{"formula": "AuK5P2", "sg": "R-3m", "xc": "mBEEF", "calculated energy gap [eV]": 1.80}
{"formula": "scheelite-type KTcO4", "sg": "I41/a", "case": "(001) surface, 6.3 Å film", "xc": "PBEsol", "calculated energy gap [eV]": 3.49}